Calculated properties

* CaMgGa3 (space group I-4m2), (110) surface: r2SCAN meta-GGA surface energy σ 0.94 J m-2